DFT results

We ran r²SCAN on Na3InF6 (sodium hexafluoroindate) [Fm-3m] and found that its calculated smallest direct gap is 5.770 eV.